According to r2SCAN+D3(BJ), bromine at the sulfur position (next to 1 Pd and 2 Sn) in palladium tin sulfide (PdSnS4) (C2/m) (1/36 substitution) has a total spin moment per cell of 1 μ_B and a max. atomic spin moment ms of 0.383 μ_B.